Simulation summary

compound; case; theory; remark; energy of the uncleaved crystal above the bulk monoclinic phase (space group P21/c) [meV per cation]
t-ZrO₂ (001) slab in vacuum (P42/nmc, 4 cation layers); Miller indices refer to a 3.6 × 3.6 × 5.2 Å cell, 2 O per 26 Å² cell on each surface replaced by 2 F each; HSE06 on r²SCAN+rVV10 geometries; not checked against measurements; 95.3
t-HfO₂ (001) slab in vacuum (P42/nmc, 6 cation layers); Miller indices based on a 3.6 × 3.6 × 5.2 Å unit cell, each surface carrying 1 extra O in peroxide form per 25 Å² cell; LDA on r²SCAN+rVV10 geometries; not checked against measurements; 114.6
Pca2_1 Hf₀.₅Zr₀.₅O₂ (001) slab in vacuum (6 cation layers); polar axis c, Hf and Zr in alternate planes, with 1 × (O added as a peroxide) on each face per 26 Å² cell, faces named by its polarization as cut; r²SCAN+rVV10; not checked against measurements; 39.3